Calculated properties

| compound | space group | case | functional | remark | result |
|---|---|---|---|---|---|
| Nb4Ru | I4/m | - | PET-MAD-S 1.6 (machine-learned potential) | without LO-TO splitting | highest zone-center phonon frequency 222 cm⁻¹ |
| PNO2F6 | C2/m | at 1 GPa | HSE06+BSE | - | binding energy of the lowest direct exciton 3.174 eV; energy of the lowest bright exciton 3.724 eV; refractive index at 589 nm with excitons 1.481 |
| Mg5OTe4 | I-4m2 | - | HSE06 | - | calculated smallest direct gap 3.112 eV |
| Y2PdAg | P4/mmm | - | r2SCAN | - | volume 22.6 Å³ per atom |
| Ti3Mn2Fe | P4/mmm | -1.5% biaxial strain in the (001) plane | PET-OMat-S (machine-learned potential) | - | volume 12.9 Å³ per atom |
| L12 Ni3Pd | - | - | PBEsol | - | elastic constant C12 176.5 GPa; elastic constant C44 130.8 GPa; largest spin moment on one atom 0.733 μB; Poisson's ratio (Hill average) 0.305; longitudinal speed of sound in a polycrystal 5.864 km/s; transverse speed of sound in a polycrystal 3.105 km/s |
| LaInS2 | Pmma | - | MACE-MPA-0 (machine-learned potential) | without LO-TO splitting | highest zone-center phonon frequency 202 cm⁻¹ |
| TiAg2In | P4mm | - | PBEsol | - | resistivity at 300 K 24.2 μΩ cm |